First-principles data

PbGe3Se4 (No. 6), +3% biaxial strain in the (001) plane by r²SCAN+rVV10 → direction-averaged hole mass mh (harmonic mean) 0.743 m₀, strain energy 10.65 meV per atom, average of the two in-plane principal stresses (tension taken as positive) 2.217 GPa